First-principles data

1. ZrNiZn5 (P4/mmm): r2SCAN calculated VBM–CBM gap 0.00 eV